First-principles data

Crystal & measured & Theory & Remark & Result \\
\hline
ScSb on GaAs(001) & - & r²SCAN & - & interface energy 0.23 J/m^2 \\
Ba$_2$ZrS$_4$(001) deposited on CdZnTe$_2$(100) [zincblende (110)] & - & r2SCAN+rVV10 & - & interfacial work of separation 0.35 J/m^2; shortest nearest-neighbor distance across the interface 2.56 Å; interface dipole barrier -1.57 eV \\
Sr-terminated cubic perovskite-structured SrMoO$_3$(001)/TiAl(101) interface & - & r2SCAN+rVV10 & this method failed its lab check & interfacial work of separation 1.40 J/m^2; work of adhesion (lesser of the work of separation and twice the metal surface energy) 1.40 J/m^2; wetting angle θ 108 deg \\
V/CdTe(001) stack & V on CdTe: Schottky barrier for holes 1.07 eV & r2SCAN with HSE06 band edges & this method failed a lab check: a barrier's change between two contacts on one III–V crystal; this method failed a lab check: a barrier's change between two nitrides or other such compounds on Si or Ge & n-SBH 0.31 eV; p-SBH 0.93 eV \\